Computed values

crystal & system & method & remark & result \\
\hline
amorphous In-Ga-Zn oxide (In:Ga:Zn = 1:1:2) & Ga atom (bonded to 4 O; 3.17 Å from the defect) at an O vacancy holding one H (charge +1; as H on metal; the missing O was bonded to 2 Ga and 1 Zn; nearest metals Ga at 1.8 Å, Ga at 2.1 Å, Ga at 3.2 Å, Zn at 3.4 Å and Zn at 3.4 Å) & r2SCAN & such values missed their lab check; a learned potential made the glass; includes a lasting rearrangement of the glass & ⁷¹Ga quadrupolar coupling constant C_Q 13.8 MHz; asymmetry parameter η of the electric field gradient tensor 0.61 \\
In-Ga-Zn oxide (amorphous, 2:1:1 metal atomic ratio) & Ga atom (bonded to 5 O at 1.84 to 2.23 Å), defect-free, melt-quenched sample 1 & HSE06 on r2SCAN geometries & such values missed their lab check; a learned potential made the glass; the sign means little, as η is near 1 & ⁷¹Ga quadrupolar coupling constant C_Q -26.8 MHz \\